With r²SCAN, we obtain for AgGeNS in C2/c a bulk modulus B of 36 GPa.

Calculations on AgCdIn2Pt2 in P-4m2 with r2SCAN+SOC yield a volume per atom of 21.3 A^3/atom.

Calculations on AlCu2GaS3Se in P1 with PET-OMAD-S+D3(BJ) (machine-learned potential) yield a bulk modulus B of 88 GPa.

Calculations on PdSb2 in Fm-3m with HSE yield a computed band gap E_g of 0.00 eV. In the lab, PdSb2 (Pa-3) shows a band gap of 0 eV (a metal, no gap).

Calculations on Ge4Sn in R3m with r²SCAN yield a wavenumber of the lowest-lying optical phonon at the Brillouin zone centre (negative if imaginary) of 39.65 1/cm.

Calculations on Cl6LiRbSn in P312 with r2SCAN+D3(BJ) yield an ε_s of 5.5.

Calculations on alpha-F2Kr (under an applied pressure of 6 GPa) with r2SCAN+rVV10 yield a volume per atom of 14.5 A^3/atom.

Calculations on tilasite (AsCaFMgO4) with SevenNet-l3i5 (machine-learned potential) yield a formation energy from the elements of -2.49 eV atom⁻¹.

With PET-OMat-S (machine-learned potential), we obtain for Cu2GeSe4Zn in I-4 a bulk modulus B of 61 GPa.

With LDA, we obtain for NiAs-type PV in P6_3/mmc (optimized from the NiAs prototype) an electronic DOS in a window of about ±0.2 eV centered on the Fermi energy of 0.656 states/eV per atom.

Calculations on PdPtTi2 in Cmmm with EAM (force field) (remark: without LO-TO splitting) yield a highest-frequency Γ mode without LO–TO splitting of 283 1/cm.

Calculations on Ge2Se8SiSn in P-4 with GGA-PBEsol (remark: without LO-TO splitting) yield a highest-frequency Γ mode without LO–TO splitting of 429 1/cm.